First-principles data

Formula & Symmetry & System & Method & Remark & Result \\
\hline
cubic Cu$_3$Mg & Pm-3m, no. 221 & - & r2SCAN-L & doubtful & average v$_F$ 10.40 10⁵ m/s \\
tetragonal SnSb$_3$ & I4/mmm, no. 139 & - & r2SCAN meta-GGA & doubtful & average v$_F$ 9.178 10⁵ m/s \\
InBi & P-6m2 & +2% uniaxial strain along [0001] & DFT (PBEsol) & - & average v$_F$ 9.678 10⁵ m/s; total energy per atom referenced to zero strain 2.252 meV per atom; tension-positive uniaxial stress 1.313 GPa \\
body-centered cubic metallic rhodium & - & - & r2SCAN meta-GGA & - & average v$_F$ 4.350 10⁵ m/s; spin polarization ratio near the Fermi energy -35.92 %; ΔE vs. FCC 328.6 meV per atom \\